Task: estimate the r2SCAN result for monoclinic AuGa₅ (C2/m).
Answer: states at the Fermi level 0.30 per eV per atom

Q: What does r2SCAN give for hexagonal MgRhB (P6₂22)?
A: The states at the Fermi level is 0.21 per eV per atom.